IrPtGeSi (Pmc2_1), neutral Pt vacancy (V(Pt)), 32 atoms/cell / PBEsol / average outward relaxation of the first-neighbor shell around the defect: -0.053 Å / largest host-atom relaxation distance: 0.241 Å
Ag2CuAl2(001) surface (Immm), 13.6 Å thick film / PW91 (remark: doubtful: it includes the strain energy of another functional's geometry) / γ_surf: 1.16 J m⁻²
Si3GeSn2 (P3m1) / SevenNet-0 (machine-learned potential) / bulk modulus: 52 GPa
Ag (C2/m), neutral Ag vacancy (site 2 of 2), 27-atom cell, from the pure elements / PBEsol (remark: doubtful) / defect formation energy: 0.92 eV
Hg2Ba4CoCuO8 (I4/mmm) / PET-OMat-S (machine-learned potential) / Voigt–Reuss–Hill shear modulus: 21.47 GPa / VRH Young's modulus: 57.80 GPa / highest Gamma-point phonon wavenumber of the calculated cell: 589.9 cm-1 / mixing energy relative to HgBa2CuO4 and HgBa2CoO4 in the P4/mmm structure: 2.701 meV per atom
CdZnS2 (R3m), (11-20) surface, 4.0 Å film / PBE0@PBE / electron affinity χ: 3.09 eV
β-SiC(110) surface, 10.8-Å-thick slab passivated with hydrogen / WC / electron affinity χ: 3.39 eV
Ti3Nb3Al2C4 (P-3m1), neutral C vacancy (V(C)) (next to 6 Nb), 48 atoms/cell / PBE / average outward relaxation of the first-neighbor shell around the defect: 0.022 Å / largest host-atom relaxation distance: 0.048 Å